amorphous MoO3, OH coverage 4.1 nm⁻² (native MoOx model), tricarbonyl(trimethylenemethane)ruthenium adsorbed on a full inhibitor layer of bis(dimethylamino)dimethylsilane (bound by SiMe2(NMe2)2 + H* → SiC4H12N* + C2H7N; 2.0 per nm²), less one molecule per cell,, 1.46 nm² cell
functional: transition-state theory on r²SCAN+rVV10
remark: not checked against measurements; one patch of a glass that a learned potential made; the reference layer relaxed to a lower form; with estimated vibrations
Arrhenius activation energy E_a,des for desorption of the intact molecule, T = 250 °C: 0.75 eV
log10 A (s⁻¹), molecular desorption, 250 °C: 17.6
base-10 logarithm of the rate constant for desorption of the intact molecule in s⁻¹ at 150 °C: 8.6
base-10 logarithm of the rate constant for desorption of the intact molecule in s⁻¹ at 250 °C: 10.3
base-10 logarithm of the rate constant for desorption of the intact molecule in s⁻¹ at 350 °C: 11.5

bare (110) face of tungsten, reaction C4H7O* → C3H7* + CO* at a full inhibitor layer of butanoic acid (bound by nPrCOOH → C4H7O* + O* + ½ H2; 4.0 per nm²), 1.48 nm² cell
functional: transition-state theory on rev-vdW-DF2//r²SCAN+rVV10
remark: r2SCAN+rVV10 missed its lab check on layers' densities and losses; faster ways of decomposing weren't searched; the product can fall back, so it assumes a further step that takes 1 s; the products may lie far above their lowest places; with estimated vibrations
log10(net TOF / s⁻¹) at 150 °C, without competing reactions: -19.2

amorphous Ta2O5 (4.7 OH·nm⁻²) following chemisorption of Ru(chd)(CO)3 as Ru(chd)(CO)2* + CO, reaction Ru(chd)(CO)2* + H2 → Ru(chd)(CO)2(H2) (which leaves the surface), 1.27 nm² cell
functional: r²SCAN+rVV10
remark: not checked against measurements; one patch of a glass that a learned potential made; the precursor's own reaction is doubtful; the saddle may be that of another motion; the slab has a lower form
E_TS − E_IS, with the adsorbed state as initial state (IS): 0.60 eV
apparent barrier (transition state vs. separated reactants): 0.50 eV

pristine (100) surface of TiN, Mo(CO)6 adsorbed on a full inhibitor layer of 1,3-dimethylimidazol-2-ylidene (bound by IMe → C5H7N2* + ½ H2; 3.4 per nm²), less one molecule per cell,, 1.78 nm² cell, gas at 10 Pa
functional: transition-state theory on r²SCAN+rVV10
remark: not checked against measurements; with estimated vibrations
log10 θ_mol,eq (fractional, non-reactive) at 250 °C: -4.3

bare (0001) face of ruthenium, reaction Ta(NtBu)(NMe2)3 → C10H26N4Ta* + H* (by C-H scission; Ta(NtBu)(NMe2)3 = (tert-butylimido)tris(dimethylamido)tantalum) at a full inhibitor layer of butanethiol (bound by BuSH → C4H9S* + ½ H2; 5.7 per nm²), less one molecule per cell,, 1.57 nm² cell, gas at 10 Pa
functional: transition-state theory on r²SCAN+rVV10
remark: not checked against measurements; an unconfirmed saddle; assumes that the H is carried off; with estimated vibrations
log10(net TOF / s⁻¹) at 150 °C, without competing reactions: -22.9
log10(net TOF / s⁻¹) at 250 °C, without competing reactions: -19.9
log10(net TOF / s⁻¹) at 350 °C, without competing reactions: -17.8

hydroxylated rutile SnO2(110) surface, terminal OH density 4.7 nm⁻² and bridging OH density 4.7 nm⁻², reaction O-H* + Ru(EtCp)2 → O-Ru(EtCp)* + EtCpH (Ru(EtCp)2 = bis(ethylcyclopentadienyl)ruthenium) at a full inhibitor layer of (dimethylamino)trimethylsilane (bound by SiMe3(NMe2) + H* → SiC3H9* + C2H7N; 2.3 per nm²), 1.29 nm² cell, gas at 10 Pa
functional: transition-state theory on optB88-vdW//r²SCAN+rVV10
remark: not checked against measurements; from a constrained structure, not a true saddle; its electronic state is in doubt; sensitive to the slab's thickness; the final products' energy is unknown; with estimated vibrations
log10(net TOF / s⁻¹) at 150 °C, without competing reactions: -58.3
log10(net TOF / s⁻¹) at 250 °C, without competing reactions: -47.2
log10(net TOF / s⁻¹) at 350 °C, without competing reactions: -39.6

bare (111) face of copper, reaction HfCl4 → HfCl3* + Cl* at a full inhibitor layer of butanoic acid (bound by nPrCOOH → C4H7O2* + ½ H2; 6.1 per nm²), less one molecule per cell,, 1.48 nm² cell
functional: r²SCAN+rVV10
remark: not checked against measurements; the inhibitors move aside, over an unknown barrier; the top may be a constrained point on the way into the layer
apparent barrier (transition state vs. separated reactants): 0.17 eV
increase in TS energy caused by the inhibitor, relative to the uninhibited surface, each at its best site: 1.28 eV

bare cubic-phase TaN(100) with a distortion, reaction MoO2(acac)2 → C10H13MoO6* + H* (by C-H scission, on the surface's metal atoms; MoO2(acac)2 = bis(acetylacetonato)dioxomolybdenum), 1.54 nm² cell, gas at 10 Pa
functional: transition-state theory on r²SCAN+rVV10
remark: this method missed its lab check on sticking probabilities; a structure isn't fully relaxed; assumes that the H is carried off; crowded by its periodic images; its electronic state is in doubt; other bonds change too; the adsorbed molecule has a nearly broken bond; the ideal slab's distortion is peculiar to this cell
log10(net TOF / s⁻¹) at 150 °C, without competing reactions: 4.2
log10(net TOF / s⁻¹) at 250 °C, without competing reactions: 4.1
log10(net TOF / s⁻¹) at 350 °C, without competing reactions: 4.1
log10(net TOF / s⁻¹) at 450 °C, without competing reactions: 4.0

amorphous SiO2 with 4.1 OH/nm², reaction O-H* + ZrCp(NMe2)3 → O-Zr(C5H5)(NMe2)2* + HNMe2 (ZrCp(NMe2)3 = (cyclopentadienyl)tris(dimethylamido)zirconium) at a full inhibitor layer of (dimethylamino)trimethylsilane (bound by SiMe3(NMe2) + H* → SiC3H9* + C2H7N; 2.8 per nm²), less one molecule per cell,, 1.45 nm² cell, gas at 10 Pa
functional: transition-state theory on HSE06-D3(BJ)//r²SCAN+rVV10
remark: not checked against measurements; an unconfirmed saddle; one patch of a glass that a learned potential made; the separated products may be too high; the slab has a lower form; with estimated vibrations
log10(net TOF / s⁻¹) at 150 °C, without competing reactions: 3.4
log10(net TOF / s⁻¹) at 250 °C, without competing reactions: 2.2
log10(net TOF / s⁻¹) at 350 °C, without competing reactions: 1.3

H-passivated Si(110) with a single H bonded to every outermost Si atom, MoOCl4 adsorbed, 1.25 nm² cell, gas at 10 Pa
functional: transition-state theory on HSE06-D3(BJ)//r²SCAN+rVV10
remark: not checked against measurements; an electron probably moves on adsorption; its electronic state is in doubt
log10 θ_mol,eq (fractional, non-reactive) at 250 °C: -6.4

a-WO3 surface (4.1 OH nm⁻²) representing the native oxide of tungsten, tetrakis(dimethylamido)hafnium adsorbed on a full inhibitor layer of butylphosphonic acid (bound by BuPO3H2 + OH* → PC4H10O3* + H2O; 1.4 per nm²), 1.46 nm² cell
functional: transition-state theory on optB88-vdW//r²SCAN+rVV10
remark: not checked against measurements; one patch of a glass that a learned potential made; with estimated vibrations
Arrhenius activation energy E_a,des for desorption of the intact molecule, T = 250 °C: 1.42 eV
base-10 logarithm of the rate constant for desorption of the intact molecule in s⁻¹ at 150 °C: 5.7
base-10 logarithm of the rate constant for desorption of the intact molecule in s⁻¹ at 250 °C: 8.9
base-10 logarithm of the rate constant for desorption of the intact molecule in s⁻¹ at 350 °C: 11.1

bare (110) face of molybdenum, reaction Mo(cht)(CO)3 → Mo(cht)(CO)2* + CO* (Mo(cht)(CO)3 = tricarbonyl(cycloheptatriene)molybdenum) at a full inhibitor layer of acetic acid (bound by AcOH → C2H3O* + O* + ½ H2; 3.9 per nm²), less one molecule per cell,, 1.54 nm² cell
functional: optB88-vdW//r²SCAN+rVV10
remark: not checked against measurements; a higher saddle may lie on the way
apparent barrier (transition state vs. separated reactants): -1.12 eV
E_TS − E_IS, with the adsorbed state as initial state (IS): 0.36 eV
increase in TS energy caused by the inhibitor, relative to the uninhibited surface, each at its best site: 3.53 eV

wurtzite CoO(0001) with 5.7 bridging OH per nm² (a model of cobalt's native oxide), carrying the product of MoO2Cl2 → MoO2Cl* + Cl*, reaction MoO2Cl* + H2 → MoHO2* + HCl, 1.40 nm² cell
functional: r²SCAN+rVV10
H–Cl separation at the saddle point for the bond that forms: 1.52 Å
Mo–H separation at the saddle point for the bond that forms: 1.84 Å
transition-state distance of the cleaved H-H bond: 1.03 Å
Mo–Cl separation at the saddle point for the bond that breaks: 3.12 Å
minimum possible magnitude of the transition state's imaginary frequency: 203 cm^-1
zero-point energy correction to the transition-state energy relative to the separated reactants: 0.09 eV

amorphous HfO2 with 6.7 OH/nm², reaction Hf(NMe2)4 → HfC8H24N4(H)* (in which the surface's O-H bond parts, with what it took from the surface in brackets; Hf(NMe2)4 = tetrakis(dimethylamido)hafnium) at a full inhibitor layer of FC6H4NH2 (bound by FC6H4NH2 + OH* → C6H5NF* + H2O; 3.3 per nm²), less one molecule per cell,, 1.19 nm² cell, gas at 10 Pa
functional: transition-state theory on HSE06-D3(BJ)//r²SCAN+rVV10
remark: not checked against measurements; from a constrained structure, not a true saddle; one patch of a glass that a learned potential made; with estimated vibrations
log10 k_fwd (k_fwd in s⁻¹, adsorbed reactant) at 250 °C: 8.6

bare (0001) face of cobalt, reaction MoCl5 → MoCl5* (between the inhibitors) at a full inhibitor layer of butanal (bound by butanal → C4H7O* + ½ H2; 6.1 per nm²), less one molecule per cell,, 1.47 nm² cell, gas at 10 Pa
functional: transition-state theory on optB88-vdW//r²SCAN+rVV10
remark: not checked against measurements; from a constrained structure, not a true saddle; the adsorbed precursor is ionized, so this holds only at about one per cell; the inhibitors move aside, over an unknown barrier; the reference layer relaxed to a lower form; the top may be a constrained point on the way into the layer; with estimated vibrations
Arrhenius parameter E_a for the rate constant from the adsorbed state at 400 °C: 0.65 eV
log10 k_fwd (k_fwd in s⁻¹, adsorbed reactant) at 400 °C: 7.6
log10 of the one-way (forward) rate per site in s⁻¹ at 400 °C, with no reverse reaction: 3.8

bare C54-TiSi2(001) slab, reaction C5H4N* + H2O → pyridine + OH* at a full inhibitor layer of pyridine (bound by pyridine → C5H4N* + H*; 3.8 per nm²), 1.57 nm² cell
functional: optB88-vdW//r²SCAN+rVV10
remark: r2SCAN+rVV10 missed its lab check on layers' densities and losses; the slab has a lower form
E_TS − E_IS, with the adsorbed state as initial state (IS): 0.74 eV
apparent barrier (transition state vs. separated reactants): 0.34 eV